DFT results

C13H12N2O2 (space group P-1) | rVV10 (remark: without LO-TO splitting) | ω_max(Γ) 3129 1/cm
Ba2AlO4 (space group I4/mmm) | DFT (PBEsol) (remark: without LO-TO splitting) | ω_max(Γ) 516 1/cm
NaAlZr2O6 (space group Pmm2) | SevenNet-l3i5+D3(BJ) (machine-learned potential) (remark: without LO-TO splitting) | ω_max(Γ) 758 1/cm
Nb5Cr4 (space group I4/mmm) | SevenNet-0 (machine-learned potential) (remark: without LO-TO splitting) | ω_max(Γ) 198 1/cm
TaTi6 (space group I4/mmm) | DFT (PBEsol) (remark: without LO-TO splitting) | ω_max(Γ) 229 1/cm
Cu2RhF6 (space group R-3) | r2SCAN+D3(BJ) (remark: without LO-TO splitting) | ω_max(Γ) 504 1/cm
BaB2O4 (space group R3c), -2% uniaxial strain along [0001] | r2SCAN meta-GGA (remark: without LO-TO splitting) | ω_max(Γ) 1551 1/cm
Ag2CdSnTe4 (space group I-42m) | PET-OMat-S (machine-learned potential) (remark: without LO-TO splitting) | ω_max(Γ) 170 1/cm
CsBe2I5 (space group C2) | GAM (remark: without LO-TO splitting) | ω_max(Γ) 457 1/cm
antiperovskite La3InN (space group Pm-3m), +1.5% equibiaxial strain in (001) | AM05 (remark: without LO-TO splitting) | ω_max(Γ) 335 1/cm
TaMo15 (space group Pm-3m) | DFT (PBEsol) (remark: without LO-TO splitting) | ω_max(Γ) 269 1/cm
Sc2TiIn (space group P4/mmm) | DFT (PBEsol) (remark: without LO-TO splitting) | ω_max(Γ) 236 1/cm
InAl5SbAs5 (space group P3m1) | SevenNet-0 (machine-learned potential) (remark: without LO-TO splitting) | ω_max(Γ) 323 1/cm
KWOsO6 (space group P312) | PET-OMat-S (machine-learned potential) (remark: without LO-TO splitting) | ω_max(Γ) 747 1/cm
LuAg2 (space group P6/mmm) | HSE06 hybrid DFT (remark: without LO-TO splitting) | ω_max(Γ) 165 1/cm
PdCu15 (space group P-6m2) | EAM (force field) (remark: without LO-TO splitting) | ω_max(Γ) 272 1/cm
EuPtAl2 (space group Cmcm) | PET-OMat-S (machine-learned potential) (remark: without LO-TO splitting) | ω_max(Γ) 323 1/cm
C10H4N4S4 (space group P21/c) | PET-MAD-S 1.6+D3(BJ) (machine-learned potential) (remark: without LO-TO splitting) | ω_max(Γ) 3208 1/cm
Sc5Ag4Zn (space group P4/mmm) | DFT (PBEsol) (remark: without LO-TO splitting) | ω_max(Γ) 222 1/cm
Mg2Hg4SSe5 (space group P3m1) | PET-MAD-S 1.6+D3(BJ) (machine-learned potential) (remark: without LO-TO splitting) | ω_max(Γ) 356 1/cm
MgZn2O3 (space group I-4m2) | DFT (PBEsol) (remark: without LO-TO splitting) | ω_max(Γ) 579 1/cm
La4PdAg3 (space group Pmm2) | SevenNet-l3i5 (machine-learned potential) (remark: without LO-TO splitting) | ω_max(Γ) 119 1/cm
TaNi (space group Pm-3m) | optB88-vdW (remark: without LO-TO splitting) | ω_max(Γ) 124 1/cm
Al4ZrHfO10 (space group Amm2) | SevenNet-l3i5 (machine-learned potential) (remark: without LO-TO splitting) | ω_max(Γ) 831 1/cm